PBEsol+DMFT run on Se4TaTi (P2/m, monoclinic) finished: theoretical band gap = 0.00 eV
MS-B86bl run on Hf3Rh (Pm-3n, cubic) finished: theoretical band gap = 0.00 eV
DFT-HSE06 run on GaSnBi (I4mm), -0.5% biaxial strain in the (100) plane finished: theoretical band gap = 0.00 eV
DFT-HSE06 run on Hg7S2Te5 (R3m, rhombohedral), under 2 GPa pressure finished: theoretical band gap = 0.00 eV
DFT-HSE06 run on HfSe4Te (P2/m, monoclinic) finished: theoretical band gap = 1.19 eV
DFT-HSE06 run on As3Ga5In3N5 (Pmm2, orthorhombic) finished: theoretical band gap = 0.00 eV
DFT-PBEsol run on BiTh (R-3m, rhombohedral), uniaxial strain ε = +1% along [0001] finished: theoretical band gap = 0.00 eV
DFT-HSE06 run on MoIrRh3Ni3 (P-4m2) finished: theoretical band gap = 0.00 eV
LC-ωPBE run on ZnTiF6 (Fm-3m), at 4 GPa finished: theoretical band gap = 12.25 eV
DFT (LDA) run on MoS4Se2Ta2 (P-6m2, hexagonal) finished: theoretical band gap = 0.00 eV
MGGAC run on CdHgSeTe (Pmn21, orthorhombic), keeping the HgZnSeTe lattice finished: theoretical band gap = 1.06 eV
SCAN run on RuTi3 (Fm-3m, cubic), under 2.5 GPa pressure finished: theoretical band gap = 0.00 eV